DFT results

According to binary-encounter-Bethe (BEB) theory on Hartree-Fock orbitals with an ωB97M-V threshold, gaseous AlMe3(CO) (name: carbonyltrimethylaluminium) (remark: not checked against measurements) has a total electron-impact ionization cross section at the peak of 15.0 Å² and an electron energy at which the ionization cross section peaks of 72 eV.